formula; system; functional; remark; quadrupolar coupling C_Q(²H) [MHz]; quadrupole asymmetry parameter η
amorphous InGaZnO4; "H atom (neighbours Zn at 1.58 Å (which has 3 O), Zn at 1.74 Å (4 O); nearest O at 2.48 and 2.63 Å) at interstitial H (charge -1; as H on metal; nearest metals Zn at 1.6 Å, Zn at 1.7 Å, Zn at 3.0 Å, Ga at 3.1 Å and Zn at 3.2 Å)"; LAK on r2SCAN geometries; "such values missed their lab check, which had only other elements; a learned potential made the glass; usually not the lowest form at this charge"; 0.081; 0.27
amorphous Ga2O3; "H atom (neighbours Ga at 1.63 Å (which has 4 O), Ga at 1.95 Å (4 O); nearest O at 2.38 and 2.40 Å) at an O vacancy holding two H (charge +2; as one H on metal and a hydroxyl; the missing O was bonded to 3 Ga; nearest metals Ga at 1.8 Å, Ga at 1.9 Å, Ga at 2.2 Å, Ga at 2.8 Å and Ga at 2.9 Å)"; LAK on r2SCAN geometries; "such values missed their lab check, which had only other elements; a learned potential made the glass"; 0.060; 0.54